Crystal, Space group, System, Theory, Remark, ΔE_sub [eV]
ordered GaP₀.₃₇₅As₀.₆₂₅, Cm, "nitrogen-on-phosphorus substitution (site 3 of 3), 1 in 6", HSE, doubtful: it includes the strain energy of another functional's geometry, 1.56
Au₅BiCu, P4/mmm, "nickel-on-copper substitution, 1 in 4", HSE, -, 0.71
Ba2ZrTiO6, P4mm, "Nb substituting for Zr, 1 in 4", r²SCAN+D3(BJ), -, 2.52
InIr₈, I4/mmm, "cobalt-on-iridium substitution (next to 2 In and 10 Ir), 1 in 24", MACE-MPA-0 (machine-learned potential), -, -0.05
CoGa₅, I4/mcm, "cadmium-on-gallium substitution (2-fold site), 1 in 20", HSE, -, 1.16
Hf6PtGe2, P31m, "Au substituting for Pt, 1 in 6", HSE, doubtful: it includes the strain energy of another functional's geometry, 1.60
L12 MnNi₃, Pm3̄m, "beryllium-on-nickel substitution, 1 in 24", PET-OMat-S (machine-learned potential), -, -0.24
chalcopyrite AgGaS2, I-42d, "Au substituting for Ag, 1 in 8", SevenNet-l3i5 (machine-learned potential), -, 0.81